According to ωB97M-V/SMD//B3LYP-D4, HF-induced Si–Si bond scission in the silicon model cluster Si(SiH₃)(OH)F–SiH₃ in the aqueous phase (3 further explicit waters, etchant at 1 mol/L, associative path) (remark: this method missed its lab check; in ωB97M-V/SMD it lies below a neighboring minimum, so is no barrier from that side) has a Gibbs free energy change at 25 °C from the isolated reactants to the third transition state (transfer of hydrogen) of 55.6 kJ mol⁻¹.

At the DD-PBE0 level, the N_O defect in melt-quenched amorphous InGaZnO₄ (quench rate: 3 K/ps) (at an O site originally bonded to Ga at 1.88 Å, Zn at 2.02 Å, Zn at 2.10 Å, In at 2.29 Å) (remark: a learned potential made the glass; not checked against measurements, and a related check on crystals missed; a single hole may be bound too weakly; one site in one model) shows a charge-state transition level (0/-) under the CBM of 1.25 eV and a charge-state transition level (0/-) referenced to the VBM of 2.27 eV.